{"compound": "ZrSiO4", "space_group": "I41/amd", "system": "P on Si's site next to a vacancy of Si, charge 0, spin 1/2, about Cs symmetry, nucleus: P with 4 O at 1.53 to 1.55 Å, part of the defect, 3.4 Å from the atom with the most spin", "method": "DD-PBE0 on HSE06 geometries", "net spin on the atom (in its Voronoi cell) [electrons]": 0.000}
{"compound": "Si₂H₆* dissociation into SiH₃SiH₂* and H* on Si-terminated NiSi₂(111) with 15.6 preadsorbed Ni atoms per nm²", "system": "cell cross-section 1.15 nm^2", "method": "rev-vdW-DF2", "remark": "this method missed its lab check on clean surfaces' barriers; the surface itself rearranges; an adsorbate has partly split", "activation barrier from the adsorbed reactant [eV]": 0.56}
{"compound": "amorphous In-Ga oxide (In:Ga = 1:5)", "system": "Ga atom (bonded to 4 O and 1 H; to 4 O without the defect; 1.76 Å from the defect) at an O vacancy holding one H (charge +1; as H on metal; the missing O was bonded to 3 Ga; nearest metals Ga at 1.8 Å, Ga at 2.0 Å, Ga at 2.1 Å, Ga at 3.1 Å and Ga at 3.6 Å)", "method": "r²SCAN", "remark": "not checked against measurements; a learned potential made the glass; without the cell's charged background, about 0.2 eV higher per unit of positive charge; with the core hole its sign may differ", "initial-state Ga 1s binding-energy shift (relative to its element's mean in the defect-free film) [eV]": 0.15, "initial-state Ga 1s binding-energy shift (relative to the same atom without the defect) [eV]": 0.11}
{"compound": "O diffusion along the Σ5(310)[001] STGB in fcc Ir", "method": "GGA-PBEsol", "remark": "the same calculation in r2SCAN missed its lab check", "energy of the substitutional O above the most stable state of O there [eV]": 0.46, "energy of the interstitial O above the most stable state of O there [eV]": 0.00}
{"compound": "SiH₃Cl on Si-terminated tetragonal MoSi₂(112) in the presence of preadsorbed chlorine (8.1 × 10¹⁴ atoms/cm²)", "system": "cell cross-section 1.24 nm^2", "method": "RPBE//rev-vdW-DF2", "remark": "the same calculation in rev-vdW-DF2 missed its lab check on clean surfaces; the surface itself rearranges; the layer has a lower arrangement that the search missed; may include a further rebuilding of the surface", "adsorption energy (negative if bound) [eV]": 0.28, "change in adsorption energy from the clean surface (positive if weaker) [eV]": 0.14}
{"compound": "model 4 of the SiO₂/Si(001) interface", "system": "Si atom (bonded to 4 O at 1.53 to 1.69 Å; 1.5 Å from the defect's centre; 8.0 Å into the amorphous SiO2 from the other interface) at an O dangling bond (backed by one Si) (charge -1; 7.5 Å into the amorphous SiO2 from the interface) in a stack", "method": "PBEsol ΔSCF on HSE06 geometries", "remark": "atoms' shifts narrowly missed their lab check; one small model of the interface; the frozen core made Si's shifts 12% too large in test molecules", "core-level Si 2p binding-energy shift (relative to the same atom without the defect) [eV]": -2.72, "initial-state part of the Si 2p shift (relative to the same atom without the defect) [eV]": -2.63, "final-state (screening) part of the Si 2p shift (relative to the same atom without the defect) [eV]": -0.09}
{"compound": "HZO", "space_group": "Pc", "system": "Y-vacancy pair (Y_Zr–V_O), polar orthorhombic phase, Hf and Zr in alternate (001) planes, charge 0, spin 1/2, on the O site with 1 Hf and 2 Zr at a mean 2.11 Å, about C1 symmetry, nucleus: O with 2 Zr at 2.06 to 2.28 Å and 2 Hf at 2.13 to 2.25 Å, 5.48 Å from the atom with the most spin", "method": "HSE", "principal ¹⁷O hyperfine value (smallest in size) [MHz]": -8.11, "principal ¹⁷O hyperfine value (middle in size) [MHz]": -8.14, "principal ¹⁷O hyperfine value (largest in size) [MHz]": -13.1, "core-polarization part of the isotropic ¹⁷O hyperfine coupling [MHz]": 1.08}
{"compound": "amorphous indium gallium zinc oxide with an atomic ratio of In:Ga:Zn = 2:1:2", "system": "Zn atom (bonded to 4 O; 3.58 Å from the defect) at an O vacancy (charge 0; the missing O was bonded to 2 In and 1 Ga; nearest metals In at 1.5 Å, In at 2.0 Å, Ga at 2.1 Å, Ga at 3.2 Å and Zn at 3.4 Å)", "method": "r²SCAN", "remark": "not checked against measurements; a learned potential made the glass; with the core hole its sign may differ", "initial-state Zn 1s binding-energy shift (relative to its element's mean in the defect-free film) [eV]": 0.15, "initial-state Zn 1s binding-energy shift (relative to the same atom without the defect) [eV]": -0.14}
{"compound": "unpassivated (110) face of rutile-structured TiO₂", "system": "ordered monolayer of the sulfonic acid C18H38O3S (R-SO3H → RSO3* + H*, R = octadecyl, H* on a surface anion), 5.23 molecules/nm², 2 per cell", "method": "r²SCAN+rVV10 on rev-vdW-DF2 geometries", "remark": "not checked against measurements; sensitive to the slab's thickness; not every molecule is bonded to the surface; protons moved, so the layer isn't quite the equation's product", "reaction energy per molecule (from the uncoated surface and the gas, negative if favourable) [eV]": -3.14}
{"compound": "β-Si3N4", "space_group": "P63/m", "system": "K on Si's site, charge -3, K relaxed off the site, like an interstitial beside a vacancy", "method": "r²SCAN", "distance from K to N (the nearest N among the neighbors of K and of its starting site) [Å]": 2.41, "distance from K to N (the 2nd nearest N among the neighbors of K and of its starting site) [Å]": 2.53, "distance from K to N (the 3rd to 4th nearest N among the neighbors of K and of its starting site) [Å]": 2.62, "distance from K to N (the 5th nearest N among the neighbors of K and of its starting site) [Å]": 4.15}
{"compound": "SiH₄* → SiH₃* + H* on Mo(321) precovered with 10.8 F/nm²", "system": "cell cross-section 1.11 nm^2", "method": "rev-vdW-DF2", "remark": "this method missed its lab check on clean surfaces' barriers; the saddle has no imaginary mode on a rigid slab; the layer rearranges into a higher form than its reference, and a lower one may exist", "energy of the transition state relative to the gas-phase reactant [eV]": -0.65}
{"compound": "MgSe₈Zn₇", "space_group": "F4̄3m", "system": "Ge dopant on a Se site (Ge_Se), ordered alloy, 16e site, CN = 4 (Zn), mean bond 2.47 Å", "method": "r²SCAN with HSE06 band edges", "remark": "may be too deep; the host's gap may be too narrow", "transition level above valence band (+2/+1) [eV]": 0.43, "transition level below conduction band (+2/+1) [eV]": 2.06, "transition level above valence band (+1/0) [eV]": 0.67, "transition level below conduction band (+1/0) [eV]": 1.82}
{"compound": "the aqueous equilibrium [Ga(H2PO4)2(H2O)4]⁺ + H2PO4⁻ ⇌ [Ga(H2PO4)3(H2O)3] + H2O", "system": "ligand, in any protonation state: phosphate", "method": "ωB97M-V/C-PCM//B3LYP-D4 with no outer waters", "remark": "the same calculation in ωB97M-V/SMD missed its lab check; a structure keeps a stray imaginary mode", "log10 of the binding constant at 25 °C": 14.0}
{"compound": "inward migration of O at the mixed Ru/Si-terminated (110) surface of CsCl-type RuSi", "system": "O_ads → O_sub for the weakest-bound of 7 adatoms per cell (9.6 atoms nm⁻²), minimum-energy sites, subsurface site taken within the first 2.15 Å, coadsorbates staying on the surface", "method": "RPBE on rescaled rev-vdW-DF2 geometries", "remark": "not checked against measurements; the layer reconstructs the surface, and other reconstructions may be lower; metastable, as a structure with another adatom moved lies lower; a whole plane shifted sideways, so it may depend on the slab's size; the saddle leads to a state with another adatom moved; not the effective barrier, as the route passes a lower minimum that would trap the atom", "energy of the saddle point relative to the starting site (without zero-point energy) [eV]": 1.00}
{"compound": "amorphous In-Ga-Zn oxide (In:Ga:Zn = 2:1:3)", "system": "Ga atom (bonded to 4 O; 3.00 Å from the defect) at interstitial H (charge -1; as a hydroxyl; nearest metals Zn at 2.3 Å, Zn at 2.4 Å, Ga at 2.7 Å, Zn at 2.9 Å and Ga at 3.0 Å)", "method": "LAK on r²SCAN geometries", "remark": "such values missed their lab check; a learned potential made the glass; it may ionize in a larger cell; metals trap two of the electrons, and in HSE06 such forms are almost never as stable as charge +1", "quadrupole coupling C_Q of ⁷¹Ga [MHz]": 13.5}
{"compound": "TiN(001)/a-HfO₂/a-SiO₂/TiN(001) with 1.7 nm⁻² of excess O", "system": "Ti atom (bonded to 5 N at 2.05 to 2.25 Å and 1 Si at 2.87 Å; 1.9 Å from the defect's centre; in the electrode's outer plane against the amorphous SiO2) at an O vacancy (2.0 Å into the amorphous SiO2 from the electrode's outer plane) in a stack", "method": "LAK ΔSCF on r²SCAN geometries", "remark": "atoms' shifts narrowly missed their lab check; one small model of the interface; the stack has a lower, rebuilt form", "core-level Ti 2p3/2 binding energy (from the Fermi level, calibrated to one measured line) [eV]": 455.52, "core-level Ti 2p binding-energy shift (relative to the mean line inside the electrode without the defect) [eV]": 0.52}